DFT results

formula  space group  functional  formation enthalpy [eV atom⁻¹]
LaPt2Ge2  I4/mmm  r²SCAN  -0.97
NiAuSb2  P-3m1  r²SCAN  -0.14